Calculated properties

compound	space group	system	functional	remark	surface energy per unit area [J/m2]
NiCu5	Amm2	(010) surface, 7.5 Å film	MACE-MPA-0 (machine-learned potential)	-	1.63
ordered Ga2Se1.5Te1.5	Cm	(010) surface plane, film thickness 6.1 Å	WC	doubtful: it includes the strain energy of another functional's geometry	0.44
Fe5WSi4	P4/mmm	(110) surface plane, film thickness 7.7 Å	HSEsol	doubtful: it includes the strain energy of another functional's geometry	3.03
Au3In3Sb	R-3	(10-11) surface, 13.2 Å film	r2SCAN	-	0.51
MgNi6In5	C2/m	(100) surface plane, film thickness 6.5 Å	HSE06	doubtful: it includes the strain energy of another functional's geometry	1.12
PdAg4Sn	C2/m	(100) surface plane, film thickness 8.6 Å	PBEsol	-	1.03
Ti3Ta2Ru4Co	P4mm	(110) surface, 8.6 Å film	PET-OMat-S (machine-learned potential)	-	2.17
YBiV2O8	I-4m2	(100) surface, 3.6 Å film	PET-OMat-S (machine-learned potential)	-	0.47
CaPtAl	P4/nmm	(100) surface, 4.2 Å film	r2SCAN	-	1.01
YAg8	I4/mmm	(110) surface plane, film thickness 12.4 Å	rev-vdW-DF2	doubtful: it includes the strain energy of another functional's geometry	0.99
ordered In0.2Ga0.8As0.2Sb0.8	Imm2	(100) surface plane, film thickness 6.5 Å	BEEF-vdW	doubtful: it includes the strain energy of another functional's geometry	0.49
ordered Ba0.5Ca0.5As	P-6m2	(11-20) surface plane, film thickness 14.2 Å	PET-OMat-S+D3(BJ) (machine-learned potential)	-	0.85